* AgInSe$_2$, (11-20) surface slab, approximately 9 Å thick, indexed in the unit cell of the ordered structure: HSE06 hybrid DFT computed smallest direct gap 1.494 eV